First-principles data

According to r²SCAN+D4, BiClHgO$_2$ in #15 has a heat of formation of -1.02 eV atom⁻¹.
At the r²SCAN+rVV10 level, TlSe2 in I-42d shows a heat of formation of -0.20 eV atom⁻¹.
At the r2SCAN level, Ag$_3$Cr$_4$S$_8$ (silver chromium sulfide) in #160 shows a heat of formation of -0.73 eV atom⁻¹.
At the r2SCAN level, As$_4$In$_3$MgPSi in #21 shows a heat of formation of -0.39 eV atom⁻¹.
At the r²SCAN+D4 level, Bi$_4$Cl$_3$NbO$_7$ in #8 shows a heat of formation of -1.78 eV atom⁻¹.
According to r²SCAN+rVV10, CsAgHfTe$_3$ (cesium silver hafnium telluride) in #63 has a heat of formation of -0.89 eV atom⁻¹.
According to r2SCAN, Ti$_6$Pt$_7$Ge$_7$ (titanium platinum germanide) in #146 has a heat of formation of -0.80 eV atom⁻¹.
According to r²SCAN+rVV10, MgTe in P4/nmm has a heat of formation of -0.93 eV atom⁻¹. Measurements on MgTe (wurtzite (B4), P63mc) find a formation enthalpy of -208 kJ/mol (298 K).